Formula  Symmetry  Case  Method  Remark  Formation energy (EF = Eg/2) [eV]
C18H12Lu2O14  P-1  chlorine atom occupying an oxygen lattice site, 2i site, fractional coordinates 0.36, 0.55, 0.33, in equilibrium with the competing phases the host would decompose into  r²SCAN+rVV10 with HSE06 band edges  further charges may be stable  1.52